Relaxed structures from a DFT study of these cases, among others:
- the reaction 1/2 F2(g) → F(surface) on Mo(110), with half a layer of O in threefold hollows (2×1), after adsorbing 3.6 F per nm²
- the reaction F(g) → F(surface) on Mo(110), with half a layer of O in threefold hollows (2×1), after adsorbing 3.6 F per nm²
- the reaction HF(g) → F(surface) + 1/2 H2(g) on Mo(110), with half a layer of O in threefold hollows (2×1), after adsorbing 3.6 F per nm²
- the removal of one surface atom as Mo(g) on Mo(110), with half a layer of O in threefold hollows (2×1), after adsorbing 3.6 F per nm²
- the removal of one surface atom as MoO2F2(g) on Mo(110), with half a layer of O in threefold hollows (2×1), after adsorbing 3.6 F per nm²
- the removal of one surface atom as MoOF4(g) on Mo(110), with half a layer of O in threefold hollows (2×1), after adsorbing 3.6 F per nm²
- the reaction 1/2 F2(g) → F(surface) on Mo(110), with half a layer of O in threefold hollows (2×1), after adsorbing 7.2 F per nm²
- the reaction F(g) → F(surface) on Mo(110), with half a layer of O in threefold hollows (2×1), after adsorbing 7.2 F per nm²

They can include metastable forms and reference structures, such as a clean host or a free molecule. Learned potentials proposed many of the starting structures, and made any amorphous part.

The surface at one coverage (F4Mo64O8), relaxed in r2SCAN+rVV10 with the first 32 atoms held:
76
Lattice="10.8912 0 0 -3.6304 10.2683 0 0 0 27" pbc="T T F"
Mo 0.908 1.284 2
Mo 3.63 1.284 2
Mo 6.353 1.284 2
Mo 9.076 1.284 2
Mo 0 3.851 2
Mo 2.723 3.851 2
Mo 5.446 3.851 2
Mo 8.168 3.851 2
Mo -0.908 6.418 2
Mo 1.815 6.418 2
Mo 4.538 6.418 2
Mo 7.261 6.418 2
Mo -1.815 8.985 2
Mo 0.908 8.985 2
Mo 3.63 8.985 2
Mo 6.353 8.985 2
Mo 0 0 4.223
Mo 2.723 0 4.223
Mo 5.446 0 4.223
Mo 8.168 0 4.223
Mo -0.908 2.567 4.223
Mo 1.815 2.567 4.223
Mo 4.538 2.567 4.223
Mo 7.261 2.567 4.223
Mo -1.815 5.134 4.223
Mo 0.908 5.134 4.223
Mo 3.63 5.134 4.223
Mo 6.353 5.134 4.223
Mo -2.723 7.701 4.223
Mo 0 7.701 4.223
Mo 2.723 7.701 4.223
Mo 5.446 7.701 4.223
Mo 9.053 1.299 6.42
Mo 2.7 3.866 6.42
Mo 7.238 6.433 6.42
Mo 0.885 9 6.42
Mo 0.89 1.302 6.474
Mo 3.624 1.303 6.455
Mo 6.33 1.293 6.485
Mo -0.023 3.86 6.485
Mo 5.428 3.869 6.474
Mo 8.162 3.87 6.455
Mo -0.925 6.436 6.474
Mo 1.809 6.437 6.456
Mo 4.515 6.427 6.485
Mo -1.839 8.994 6.485
Mo 3.613 9.004 6.474
Mo 6.346 9.004 6.455
Mo 8.128 0.015 8.648
Mo 1.775 2.582 8.648
Mo 6.313 5.149 8.648
Mo -0.04 7.716 8.648
Mo 5.364 0.013 8.662
Mo 10.745 0.175 8.672
Mo 7.228 2.555 8.668
Mo 9.902 2.58 8.662
Mo 4.392 2.742 8.672
Mo 0.875 5.122 8.668
Mo 3.549 5.147 8.662
Mo 8.93 5.309 8.672
Mo 5.413 7.689 8.668
Mo 8.087 7.714 8.662
Mo 2.577 7.876 8.672
Mo -0.94 10.256 8.668
O 6.778 0.917 9.814
O 1.349 0.96 9.816
O 0.425 3.484 9.814
O 5.887 3.528 9.816
O -0.466 6.095 9.816
O 4.963 6.051 9.814
O -1.39 8.618 9.814
O 4.072 8.662 9.816
F 4.178 0.972 10.11
F 8.716 3.539 10.11
F 2.363 6.107 10.11
F 6.901 8.674 10.11

The surface at one coverage (F8Mo64O8), relaxed in r2SCAN+rVV10 with the first 32 atoms held:
80
Lattice="10.8912 0 0 -3.6304 10.2683 0 0 0 27" pbc="T T F"
Mo 0.908 1.284 2
Mo 3.63 1.284 2
Mo 6.353 1.284 2
Mo 9.076 1.284 2
Mo 0 3.851 2
Mo 2.723 3.851 2
Mo 5.446 3.851 2
Mo 8.168 3.851 2
Mo -0.908 6.418 2
Mo 1.815 6.418 2
Mo 4.538 6.418 2
Mo 7.261 6.418 2
Mo -1.815 8.985 2
Mo 0.908 8.985 2
Mo 3.63 8.985 2
Mo 6.353 8.985 2
Mo 0 0 4.223
Mo 2.723 0 4.223
Mo 5.446 0 4.223
Mo 8.168 0 4.223
Mo -0.908 2.567 4.223
Mo 1.815 2.567 4.223
Mo 4.538 2.567 4.223
Mo 7.261 2.567 4.223
Mo -1.815 5.134 4.223
Mo 0.908 5.134 4.223
Mo 3.63 5.134 4.223
Mo 6.353 5.134 4.223
Mo -2.723 7.701 4.223
Mo 0 7.701 4.223
Mo 2.723 7.701 4.223
Mo 5.446 7.701 4.223
Mo 0.884 1.296 6.443
Mo 6.333 1.294 6.439
Mo 9.055 1.299 6.441
Mo 2.697 3.869 6.449
Mo -0.932 6.43 6.443
Mo 4.518 6.428 6.439
Mo 7.24 6.433 6.441
Mo 0.882 9.004 6.449
Mo 3.621 1.287 6.454
Mo -0.017 3.869 6.464
Mo 5.431 3.863 6.489
Mo 8.153 3.867 6.456
Mo 1.806 6.422 6.454
Mo -1.832 9.003 6.464
Mo 3.615 8.997 6.489
Mo 6.338 9.001 6.456
Mo 8.062 0.138 8.636
Mo 4.39 2.614 8.617
Mo 6.247 5.272 8.636
Mo 2.575 7.748 8.617
Mo 5.381 0.042 8.715
Mo 2.587 0.064 8.674
Mo 10.773 0.055 8.68
Mo 1.729 2.638 8.659
Mo 7.202 2.617 8.707
Mo 9.886 2.65 8.668
Mo 0.772 5.199 8.674
Mo 3.566 5.177 8.715
Mo 8.957 5.189 8.68
Mo -0.086 7.772 8.659
Mo 5.387 7.751 8.707
Mo 8.071 7.784 8.668
O 3.149 3.536 9.841
O 0.417 3.554 9.831
O -1.398 8.688 9.831
O 1.334 8.67 9.841
O 6.77 0.99 9.858
O 8.58 3.574 9.857
O 4.955 6.124 9.858
O 6.765 8.709 9.856
F 5.903 3.57 10.04
F 4.088 8.704 10.04
F 4.087 0.926 10.101
F 1.368 0.962 10.113
F 9.565 0.963 10.118
F -0.447 6.096 10.113
F 2.272 6.06 10.101
F 7.75 6.097 10.118

The surface at one coverage (F12Mo64O8), relaxed in r2SCAN+rVV10 with the first 32 atoms held:
84
Lattice="10.8912 0 0 -3.6304 10.2683 0 0 0 27" pbc="T T F"
Mo 0.908 1.284 2
Mo 3.63 1.284 2
Mo 6.353 1.284 2
Mo 9.076 1.284 2
Mo 0 3.851 2
Mo 2.723 3.851 2
Mo 5.446 3.851 2
Mo 8.168 3.851 2
Mo -0.908 6.418 2
Mo 1.815 6.418 2
Mo 4.538 6.418 2
Mo 7.261 6.418 2
Mo -1.815 8.985 2
Mo 0.908 8.985 2
Mo 3.63 8.985 2
Mo 6.353 8.985 2
Mo 0 0 4.223
Mo 2.723 0 4.223
Mo 5.446 0 4.223
Mo 8.168 0 4.223
Mo -0.908 2.567 4.223
Mo 1.815 2.567 4.223
Mo 4.538 2.567 4.223
Mo 7.261 2.567 4.223
Mo -1.815 5.134 4.223
Mo 0.908 5.134 4.223
Mo 3.63 5.134 4.223
Mo 6.353 5.134 4.223
Mo -2.723 7.701 4.223
Mo 0 7.701 4.223
Mo 2.723 7.701 4.223
Mo 5.446 7.701 4.223
Mo 0.887 1.301 6.434
Mo 6.332 1.296 6.44
Mo 9.058 1.294 6.418
Mo -0.023 3.872 6.447
Mo 2.695 3.865 6.435
Mo -0.929 6.446 6.445
Mo 1.81 6.426 6.432
Mo 7.316 6.385 6.418
Mo -1.835 9.014 6.449
Mo 3.622 1.293 6.464
Mo 5.42 3.863 6.458
Mo 8.138 3.863 6.457
Mo 4.516 6.46 6.533
Mo 0.877 9.005 6.452
Mo 3.6 9.005 6.473
Mo 6.318 9.007 6.528
O 6.183 7.139 7.956
Mo 8.168 0.153 8.579
Mo 4.43 2.659 8.613
Mo 8.886 5.212 8.64
Mo 2.601 7.649 8.578
Mo 2.561 0.019 8.657
Mo 5.398 0.038 8.72
Mo 10.788 0.187 8.676
Mo 7.185 2.608 8.737
Mo 1.714 2.658 8.653
Mo 9.856 2.688 8.666
Mo 3.413 5.114 8.683
Mo 0.711 5.199 8.666
Mo 6.06 5.195 8.672
Mo -0.043 7.807 8.684
Mo 8.068 7.941 8.669
O 0.386 3.572 9.83
O 8.557 3.635 9.85
O 4.057 8.726 9.815
O 3.135 3.47 9.859
O -1.378 8.663 9.866
O 6.86 0.939 9.951
F 4.037 0.965 10.006
F 7.566 6.194 9.952
O 1.404 8.608 9.969
F 6.913 8.918 10.034
F 1.407 1.001 10.101
F 9.621 1.052 10.144
F 5.926 3.604 10.087
F 4.773 5.917 10.052
F 2.18 5.966 10.116
F -0.555 6.088 10.07
Mo 2.957 9.419 11.157
F 5.31 0.164 11.997
F 2.815 7.893 12.182
F 4.349 10.015 12.217

The surface at one coverage (F12Mo64O8, net moment 1.2 μB), relaxed in r2SCAN+rVV10 with the first 32 atoms held:
84
Lattice="10.8912 0 0 -3.6304 10.2683 0 0 0 27" pbc="T T F"
Mo 0.908 1.284 2
Mo 3.63 1.284 2
Mo 6.353 1.284 2
Mo 9.076 1.284 2
Mo 0 3.851 2
Mo 2.723 3.851 2
Mo 5.446 3.851 2
Mo 8.168 3.851 2
Mo -0.908 6.418 2
Mo 1.815 6.418 2
Mo 4.538 6.418 2
Mo 7.261 6.418 2
Mo -1.815 8.985 2
Mo 0.908 8.985 2
Mo 3.63 8.985 2
Mo 6.353 8.985 2
Mo 0 0 4.223
Mo 2.723 0 4.223
Mo 5.446 0 4.223
Mo 8.168 0 4.223
Mo -0.908 2.567 4.223
Mo 1.815 2.567 4.223
Mo 4.538 2.567 4.223
Mo 7.261 2.567 4.223
Mo -1.815 5.134 4.223
Mo 0.908 5.134 4.223
Mo 3.63 5.134 4.223
Mo 6.353 5.134 4.223
Mo -2.723 7.701 4.223
Mo 0 7.701 4.223
Mo 2.723 7.701 4.223
Mo 5.446 7.701 4.223
Mo 0.884 1.299 6.447
Mo 6.329 1.3 6.436
Mo 9.053 1.287 6.432
Mo -0.929 6.447 6.433
Mo 1.81 6.43 6.441
Mo 7.318 6.38 6.418
Mo 0.876 9.01 6.445
Mo 3.62 1.294 6.467
Mo -0.016 3.868 6.45
Mo 2.696 3.871 6.451
Mo 5.426 3.86 6.466
Mo 8.139 3.862 6.455
Mo 4.52 6.461 6.516
Mo -1.83 9.012 6.456
Mo 3.602 9.003 6.453
Mo 6.322 9.005 6.524
O 6.207 7.136 7.971
Mo 8.133 0.115 8.579
Mo 4.417 2.642 8.616
Mo 8.942 5.214 8.616
Mo 2.614 7.683 8.569
Mo 2.574 0.038 8.681
Mo 5.384 0.024 8.691
Mo 10.79 0.178 8.683
Mo 1.719 2.643 8.667
Mo 7.189 2.609 8.725
Mo 9.855 2.672 8.662
Mo 3.446 5.107 8.661
Mo 0.714 5.208 8.669
Mo 6.056 5.192 8.67
Mo -0.074 7.789 8.666
Mo 8.07 7.946 8.662
O 6.789 0.934 9.82
O 0.39 3.566 9.826
O 8.562 3.637 9.826
O 4.241 8.572 9.76
O 1.39 8.664 9.82
O 3.141 3.482 9.864
F 7.61 6.178 9.912
O -1.391 8.675 9.867
F 4.073 0.933 10.051
F 1.395 0.985 10.13
F 9.6 1.023 10.141
F 5.927 3.61 10.087
F 2.228 6.005 10.085
F -0.512 6.107 10.099
F 6.829 8.823 10.139
F 4.875 6.037 10.192
Mo 5.053 7.974 11.278
F 6.44 7.068 12.083
F 3.623 7.319 12.231
F 5.177 9.544 12.235

The surface at one coverage (F16Mo64O8), relaxed in r2SCAN+rVV10 with the first 32 atoms held:
88
Lattice="10.8912 0 0 -3.6304 10.2683 0 0 0 27" pbc="T T F"
Mo 0.908 1.284 2
Mo 3.63 1.284 2
Mo 6.353 1.284 2
Mo 9.076 1.284 2
Mo 0 3.851 2
Mo 2.723 3.851 2
Mo 5.446 3.851 2
Mo 8.168 3.851 2
Mo -0.908 6.418 2
Mo 1.815 6.418 2
Mo 4.538 6.418 2
Mo 7.261 6.418 2
Mo -1.815 8.985 2
Mo 0.908 8.985 2
Mo 3.63 8.985 2
Mo 6.353 8.985 2
Mo 0 0 4.223
Mo 2.723 0 4.223
Mo 5.446 0 4.223
Mo 8.168 0 4.223
Mo -0.908 2.567 4.223
Mo 1.815 2.567 4.223
Mo 4.538 2.567 4.223
Mo 7.261 2.567 4.223
Mo -1.815 5.134 4.223
Mo 0.908 5.134 4.223
Mo 3.63 5.134 4.223
Mo 6.353 5.134 4.223
Mo -2.723 7.701 4.223
Mo 0 7.701 4.223
Mo 2.723 7.701 4.223
Mo 5.446 7.701 4.223
Mo 0.938 1.301 6.406
Mo 3.608 1.31 6.416
Mo 0.029 3.877 6.402
Mo 2.694 3.895 6.411
Mo -0.872 6.445 6.407
Mo 1.799 6.46 6.424
Mo -1.785 9.003 6.406
Mo 0.893 9.03 6.431
Mo 6.426 1.148 6.497
Mo 9.07 1.259 6.54
Mo 5.514 3.709 6.468
Mo 8.168 3.817 6.524
Mo 4.605 6.302 6.475
Mo 7.273 6.381 6.517
Mo 3.693 8.852 6.476
Mo 6.355 8.958 6.525
O 4.828 0.372 7.748
O 3.886 2.913 7.708
O 3.021 5.498 7.732
O 2.104 8.066 7.75
Mo 0.273 0.055 8.614
Mo -0.624 2.659 8.599
Mo -1.539 5.202 8.628
Mo -2.447 7.773 8.622
Mo 2.154 2.324 8.659
Mo 1.267 4.908 8.666
Mo 0.348 7.463 8.685
Mo -0.561 10.03 8.675
Mo 6.6 5.223 8.848
Mo 8.381 0.047 8.938
Mo 5.692 7.718 8.888
Mo 7.482 2.544 9.115
F 5.631 3.49 9.276
F 4.818 6.016 9.576
F 3.941 8.566 9.598
F 6.607 0.783 9.693
O 0.647 1.697 9.888
F 2.483 3.896 9.936
O -0.212 4.293 9.91
O -1.173 6.824 9.921
O -2.071 9.391 9.906
F 3.37 1.334 9.953
F 1.574 6.469 9.962
F 0.647 9.033 9.968
Mo 8.827 3.816 10.74
Mo 9.708 1.201 10.799
Mo 7.822 6.338 10.805
Mo 6.954 8.923 10.813
F 7.072 3.026 11.216
F 6.334 5.867 11.821
F 8.264 0.784 11.899
F 5.49 8.481 11.87
F -0.017 0.24 12.126
F -0.987 2.814 12.11
F -2.79 7.923 12.127
F 8.846 5.266 12.198

The surface at one coverage (F16Mo64O8), relaxed in r2SCAN+rVV10 with the first 32 atoms held:
88
Lattice="10.8912 0 0 -3.6304 10.2683 0 0 0 27" pbc="T T F"
Mo 0.908 1.284 2
Mo 3.63 1.284 2
Mo 6.353 1.284 2
Mo 9.076 1.284 2
Mo 0 3.851 2
Mo 2.723 3.851 2
Mo 5.446 3.851 2
Mo 8.168 3.851 2
Mo -0.908 6.418 2
Mo 1.815 6.418 2
Mo 4.538 6.418 2
Mo 7.261 6.418 2
Mo -1.815 8.985 2
Mo 0.908 8.985 2
Mo 3.63 8.985 2
Mo 6.353 8.985 2
Mo 0 0 4.223
Mo 2.723 0 4.223
Mo 5.446 0 4.223
Mo 8.168 0 4.223
Mo -0.908 2.567 4.223
Mo 1.815 2.567 4.223
Mo 4.538 2.567 4.223
Mo 7.261 2.567 4.223
Mo -1.815 5.134 4.223
Mo 0.908 5.134 4.223
Mo 3.63 5.134 4.223
Mo 6.353 5.134 4.223
Mo -2.723 7.701 4.223
Mo 0 7.701 4.223
Mo 2.723 7.701 4.223
Mo 5.446 7.701 4.223
Mo 0.929 1.279 6.445
Mo 3.621 1.333 6.434
Mo 0.032 3.882 6.397
Mo -0.89 6.435 6.416
Mo 7.288 6.391 6.441
Mo 1.813 6.472 6.435
Mo -1.798 8.98 6.438
Mo 0.887 9.028 6.427
Mo 6.368 8.953 6.447
Mo 6.424 1.173 6.519
Mo 9.084 1.264 6.472
Mo 8.209 3.812 6.46
Mo 2.712 3.893 6.45
Mo 4.612 6.322 6.544
Mo 3.711 8.899 6.525
Mo 5.565 3.764 6.624
O 4.795 0.351 7.762
O 3.899 2.925 7.799
O 2.995 5.495 7.782
O 2.077 8.06 7.751
Mo 0.09 0.062 8.647
Mo -0.722 2.62 8.615
Mo 1.197 4.921 8.646
Mo 6.495 5.18 8.647
Mo -1.683 5.296 8.61
Mo 5.562 7.689 8.649
Mo 8.272 0.012 8.729
Mo 2.115 2.331 8.662
Mo 0.286 7.492 8.656
Mo -2.638 7.765 8.705
Mo -0.625 10.036 8.66
Mo 7.57 2.66 8.808
F 6.636 1.031 9.62
F 3.945 8.486 9.581
O -0.372 4.37 9.849
F 5.079 6.009 9.814
O 0.591 1.663 9.896
F 0.651 9.072 9.904
O -2.162 9.435 9.89
F 3.314 1.339 9.963
F 2.369 3.909 9.969
F 1.485 6.487 9.96
O -1.204 6.906 9.964
F 6.775 3.874 10.415
Mo 8.869 3.682 10.824
Mo 9.731 1.441 10.917
F 4.879 10.211 10.949
Mo 7.413 8.587 11.277
F 5.918 7.571 11.731
F -0.39 3.025 11.935
F 8.497 5.437 11.962
Mo -1.789 7.38 12.022
F -0.513 8.719 12.128
F 0.085 0.125 12.165
F 8.177 2.305 12.17
F -2.174 7.278 13.831

The surface at one coverage (F24Mo64O8), relaxed in r2SCAN+rVV10 with the first 32 atoms held:
96
Lattice="10.8912 0 0 -3.6304 10.2683 0 0 0 27" pbc="T T F"
Mo 0.908 1.284 2
Mo 3.63 1.284 2
Mo 6.353 1.284 2
Mo 9.076 1.284 2
Mo 0 3.851 2
Mo 2.723 3.851 2
Mo 5.446 3.851 2
Mo 8.168 3.851 2
Mo -0.908 6.418 2
Mo 1.815 6.418 2
Mo 4.538 6.418 2
Mo 7.261 6.418 2
Mo -1.815 8.985 2
Mo 0.908 8.985 2
Mo 3.63 8.985 2
Mo 6.353 8.985 2
Mo 0 0 4.223
Mo 2.723 0 4.223
Mo 5.446 0 4.223
Mo 8.168 0 4.223
Mo -0.908 2.567 4.223
Mo 1.815 2.567 4.223
Mo 4.538 2.567 4.223
Mo 7.261 2.567 4.223
Mo -1.815 5.134 4.223
Mo 0.908 5.134 4.223
Mo 3.63 5.134 4.223
Mo 6.353 5.134 4.223
Mo -2.723 7.701 4.223
Mo 0 7.701 4.223
Mo 2.723 7.701 4.223
Mo 5.446 7.701 4.223
Mo 0.919 1.286 6.443
Mo 3.632 1.331 6.431
Mo 9.104 1.263 6.435
Mo 8.194 3.829 6.437
Mo 2.723 3.9 6.43
Mo 7.281 6.393 6.433
Mo 1.81 6.466 6.431
Mo 0.907 9.033 6.433
Mo 6.375 8.962 6.437
Mo 0.007 3.851 6.454
Mo 4.618 6.327 6.542
Mo -0.901 6.416 6.451
Mo -1.811 8.98 6.453
Mo 6.442 1.194 6.559
Mo 5.534 3.756 6.557
Mo 3.716 8.893 6.552
O 4.836 0.369 7.759
O 3.93 2.938 7.756
O 3.014 5.504 7.753
O 2.106 8.068 7.759
Mo 8.322 0.028 8.643
Mo 2.086 2.364 8.635
Mo 1.175 4.927 8.645
Mo 6.493 5.146 8.637
Mo 0.258 7.489 8.647
Mo 5.608 7.719 8.645
Mo -0.64 10.056 8.636
Mo 0.068 0.089 8.7
Mo 7.422 2.585 8.653
Mo -0.831 2.656 8.702
Mo -1.743 5.217 8.706
Mo -2.661 7.779 8.692
F 5.011 6.03 9.721
F 6.937 0.938 9.824
O 0.638 1.757 9.777
F 6.016 3.497 9.816
O -0.284 4.316 9.796
O -1.206 6.883 9.791
F 4.177 8.657 9.76
O -2.112 9.43 9.76
F 3.307 1.367 9.913
F 2.409 3.94 9.915
F 1.489 6.505 9.924
F 0.582 9.07 9.918
F 8.815 2.567 10.607
F 7.919 5.088 10.593
F 6.757 7.656 10.581
F 6.281 10.237 10.616
F 4.43 8.16 12.227
F 5.893 5.275 12.308
F -2.204 9.776 12.316
F -0.052 2.422 12.391
F 8.687 0.82 12.644
F 7.02 2.957 12.59
F -1.193 4.728 12.644
Mo 7.701 4.87 12.634
F 8.038 6.865 12.634
Mo 6.215 7.917 12.619
Mo 6.883 10.013 12.625
Mo 9.022 2.808 12.653
F 10.488 0.071 14.434
F 6.184 7.595 14.428
F 9.05 2.717 14.475
F 7.601 4.96 14.453

The surface at one coverage (F24Mo64O8), relaxed in r2SCAN+rVV10 with the first 32 atoms held:
96
Lattice="10.8912 0 0 -3.6304 10.2683 0 0 0 27" pbc="T T F"
Mo 0.908 1.284 2
Mo 3.63 1.284 2
Mo 6.353 1.284 2
Mo 9.076 1.284 2
Mo 0 3.851 2
Mo 2.723 3.851 2
Mo 5.446 3.851 2
Mo 8.168 3.851 2
Mo -0.908 6.418 2
Mo 1.815 6.418 2
Mo 4.538 6.418 2
Mo 7.261 6.418 2
Mo -1.815 8.985 2
Mo 0.908 8.985 2
Mo 3.63 8.985 2
Mo 6.353 8.985 2
Mo 0 0 4.223
Mo 2.723 0 4.223
Mo 5.446 0 4.223
Mo 8.168 0 4.223
Mo -0.908 2.567 4.223
Mo 1.815 2.567 4.223
Mo 4.538 2.567 4.223
Mo 7.261 2.567 4.223
Mo -1.815 5.134 4.223
Mo 0.908 5.134 4.223
Mo 3.63 5.134 4.223
Mo 6.353 5.134 4.223
Mo -2.723 7.701 4.223
Mo 0 7.701 4.223
Mo 2.723 7.701 4.223
Mo 5.446 7.701 4.223
Mo 0.916 1.285 6.45
Mo 3.63 1.333 6.432
Mo 9.102 1.26 6.434
Mo 8.194 3.827 6.434
Mo 0.009 3.853 6.448
Mo 2.722 3.9 6.433
Mo -0.899 6.419 6.45
Mo 7.287 6.394 6.434
Mo 1.814 6.467 6.432
Mo -1.806 8.987 6.448
Mo 0.906 9.034 6.433
Mo 6.379 8.961 6.434
Mo 6.439 1.191 6.556
Mo 5.53 3.758 6.554
Mo 4.623 6.325 6.556
Mo 3.715 8.893 6.554
O 4.83 0.369 7.76
O 3.922 2.935 7.76
O 3.015 5.503 7.76
O 2.107 8.07 7.76
Mo 8.33 0.016 8.64
Mo 2.079 2.357 8.643
Mo 7.42 2.582 8.641
Mo 1.17 4.924 8.643
Mo 6.514 5.15 8.64
Mo 0.264 7.491 8.643
Mo 5.605 7.716 8.641
Mo -0.646 10.058 8.643
Mo 0.076 0.088 8.7
Mo -0.83 2.656 8.7
Mo -1.739 5.223 8.7
Mo -2.645 7.79 8.7
F 6.917 0.925 9.8
O 0.619 1.748 9.795
F 6.005 3.491 9.793
O -0.288 4.316 9.794
F 5.102 6.059 9.8
O -1.196 6.882 9.795
F 4.19 8.625 9.793
O -2.103 9.45 9.794
F 3.307 1.369 9.921
F 2.399 3.936 9.921
F 1.492 6.503 9.921
F 0.583 9.07 9.921
F 7.877 5.116 10.547
F 6.062 10.251 10.547
F 8.812 2.529 10.554
F 6.997 7.663 10.554
F 7.092 3.375 12.519
F 5.277 8.509 12.519
Mo 9.662 0.137 12.64
F 7.741 0.721 12.599
Mo 8.867 2.379 12.643
F -1.267 4.272 12.558
Mo 7.847 5.271 12.64
F 5.926 5.855 12.599
Mo 7.052 7.513 12.643
F -3.082 9.406 12.558
F -0.104 1.8 12.656
F -1.919 6.935 12.656
F 8.795 2.502 14.483
F 7.867 5.122 14.48
F 6.98 7.637 14.483
F 6.051 10.258 14.48
